formula & symmetry & theory & result \\
\hline
Ag$_{5}$Se$_{2}$S & Imm2 & r²SCAN & interband ε2 (0.5 eV) 11; interband ε2 (0.75 eV) 15; interband ε2 (1 eV) 3.8; interband ε2 (1.25 eV) 1.8; interband ε2 (1.5 eV) 1.6; interband ε2 (2 eV) 3.3 \\
CoNi & Pmma & r²SCAN & interband ε2 (3 eV) 13; interband ε2 (5 eV) 3.9 \\
antifluorite Ir$_{2}$P & - & r²SCAN & interband ε2 (0.5 eV) 29; interband ε2 (0.75 eV) 15; interband ε2 (1 eV) 8.9; interband ε2 (1.25 eV) 4.7; interband ε2 (1.5 eV) 3.3; interband ε2 (2 eV) 4.8 \\
DyV$_{6}$Sn$_{6}$ & P6/mmm & r²SCAN & interband ε2 (3 eV) 13; interband ε2 (5 eV) 15 \\
CaAg$_{4}$In$_{8}$ & I4/mmm & r²SCAN & interband ε2 (0.5 eV) 105; interband ε2 (0.75 eV) 106; interband ε2 (1 eV) 92; interband ε2 (1.25 eV) 55; interband ε2 (1.5 eV) 38; interband ε2 (2 eV) 22 \\
V$_{2}$SiC & P6$_{3}$/mmc & r²SCAN & interband ε2 (3 eV) 13; interband ε2 (5 eV) 15 \\
Ag$_{4}$Zn$_{3}$Al & P4/mmm & r²SCAN & interband ε2 (3 eV) 11; interband ε2 (5 eV) 2.7 \\
ordered BaIn$_{3.5}$Ga$_{0.5}$ & P-4m2 & r²SCAN & interband ε2 (0.5 eV) 52; interband ε2 (0.75 eV) 29; interband ε2 (1 eV) 24; interband ε2 (1.25 eV) 27; interband ε2 (1.5 eV) 27; interband ε2 (2 eV) 25 \\
Mg$_{4}$Rh & Pbam & r²SCAN & interband ε2 (3 eV) 10; interband ε2 (5 eV) 2.9 \\
Y$_{2}$AuAl$_{6}$Si$_{4}$ & R-3m & r²SCAN & interband ε2 (3 eV) 16; interband ε2 (5 eV) 10 \\
Mg2Pd6B & P4/mmm & r²SCAN & interband ε2 (3 eV) 8.2; interband ε2 (5 eV) 4.5 \\
Zr8Co2C & C2/m & r²SCAN & interband ε2 (0.5 eV) 88; interband ε2 (0.75 eV) 59; interband ε2 (1 eV) 40; interband ε2 (1.25 eV) 32; interband ε2 (1.5 eV) 28; interband ε2 (2 eV) 21 \\
CaRh$_{2}$GeSi & P4/nmm & r²SCAN & interband ε2 (3 eV) 8.8; interband ε2 (5 eV) 6.5 \\
RuIrGe$_{2}$ & Pmc2$_{1}$ & r²SCAN & interband ε2 (3 eV) 17; interband ε2 (5 eV) 13 \\
ordered ScTe$_{0.5}$S$_{0.5}$ & R3m & r²SCAN & interband ε2 (0.5 eV) 70; interband ε2 (0.75 eV) 43; interband ε2 (1 eV) 27; interband ε2 (1.25 eV) 20; interband ε2 (1.5 eV) 15; interband ε2 (2 eV) 12 \\
Zr$_{3}$Mn$_{2}$Au & P4/mmm & r²SCAN & interband ε2 (3 eV) 11; interband ε2 (5 eV) 7.8 \\
CuAu$_{2}$Ga$_{2}$ & Cmc2$_{1}$ & r²SCAN & interband ε2 (3 eV) 13; interband ε2 (5 eV) 4.9 \\
La$_{2}$RuIr$_{3}$Si$_{4}$ & P-4m2 & r²SCAN & interband ε2 (0.5 eV) 45; interband ε2 (0.75 eV) 34; interband ε2 (1 eV) 33; interband ε2 (1.25 eV) 23; interband ε2 (1.5 eV) 19; interband ε2 (2 eV) 16 \\
NbPd9In2 & P4/mmm & r²SCAN & interband ε2 (3 eV) 16; interband ε2 (5 eV) 6.0 \\
dhcp Cu & - & r²SCAN & interband ε2 (3 eV) 6.7; interband ε2 (5 eV) 5.9 \\
Pt$_{3}$Au$_{2}$Ga$_{8}$ & Cmmm & r²SCAN & interband ε2 (3 eV) 14; interband ε2 (5 eV) 5.9 \\
Ca$_{2}$IrCuGa & Imm2 & r²SCAN & interband ε2 (0.5 eV) 70; interband ε2 (0.75 eV) 34; interband ε2 (1 eV) 23; interband ε2 (1.25 eV) 16; interband ε2 (1.5 eV) 9.6; interband ε2 (2 eV) 11 \\
ZrTiGa6 & P4/mmm & r²SCAN & interband ε2 (3 eV) 16; interband ε2 (5 eV) 13 \\
Sr3Fe2SnO9 & P-3m1 & r2SCAN+U & interband ε2 (0.5 eV) 8.4; interband ε2 (0.75 eV) 6.7; interband ε2 (1 eV) 8.6; interband ε2 (1.25 eV) 12; interband ε2 (1.5 eV) 6.2; interband ε2 (2 eV) 2.9 \\
Y$_{4}$IrSn$_{3}$ & Pmm2 & r²SCAN & interband ε2 (0.5 eV) 66; interband ε2 (0.75 eV) 46; interband ε2 (1 eV) 22; interband ε2 (1.25 eV) 19; interband ε2 (1.5 eV) 21; interband ε2 (2 eV) 12 \\
Ta$_{2}$NbAu & Cmmm & r²SCAN & interband ε2 (3 eV) 15; interband ε2 (5 eV) 14 \\
BaRh$_{3}$Ga$_{2}$ & P6/mmm & r²SCAN & interband ε2 (3 eV) 7.7; interband ε2 (5 eV) 5.4 \\
Sc$_{2}$SbTe & P4/mmm & r2SCAN+rVV10 & interband ε2 (3 eV) 10; interband ε2 (5 eV) 6.8 \\
Ca$_{3}$Pd$_{3}$Cu$_{2}$ & Cmcm & r²SCAN & interband ε2 (0.5 eV) 65; interband ε2 (0.75 eV) 39; interband ε2 (1 eV) 22; interband ε2 (1.25 eV) 20; interband ε2 (1.5 eV) 16; interband ε2 (2 eV) 11 \\
La$_{4}$AuIn & P2$_{1}$/m & r²SCAN & interband ε2 (0.5 eV) 83; interband ε2 (0.75 eV) 52; interband ε2 (1 eV) 42; interband ε2 (1.25 eV) 37; interband ε2 (1.5 eV) 30; interband ε2 (2 eV) 21 \\
ZrPd2In2 & Pmmn & r²SCAN & interband ε2 (0.5 eV) 43; interband ε2 (0.75 eV) 35; interband ε2 (1 eV) 27; interband ε2 (1.25 eV) 21; interband ε2 (1.5 eV) 24; interband ε2 (2 eV) 20 \\
Ta6GaSb & Pm-3 & r²SCAN & interband ε2 (0.5 eV) 64; interband ε2 (0.75 eV) 32; interband ε2 (1 eV) 27; interband ε2 (1.25 eV) 26; interband ε2 (1.5 eV) 29; interband ε2 (2 eV) 27 \\